Computed values

According to r²SCAN+rVV10, an antipolar Pbca Hf0.5Zr0.5O2 (011) slab in vacuum (12 cation layers) (pristine surface, alternating planes of hafnium and zirconium, indexed using lattice parameters 10.0, 5.2 and 5.1 Å) (remark: this method missed its lab check) has a percentage change from bulk in the separation of cation layers 7 and 8 (labelled from the surface whose vacuum level is higher) of -0.3 %, a percentage change from bulk in the separation of cation layers 8 and 9 (labelled from the surface whose vacuum level is higher) of 0.2 %, a percentage change from bulk in the separation of cation layers 9 and 10 (labelled from the surface whose vacuum level is higher) of -0.1 %, a percentage change from bulk in the separation of cation layers 10 and 11 (labelled from the surface whose vacuum level is higher) of 3.3 % and a percentage change from bulk in the separation of cation layers 11 and 12 (labelled from the surface whose vacuum level is higher) of -10.3 %.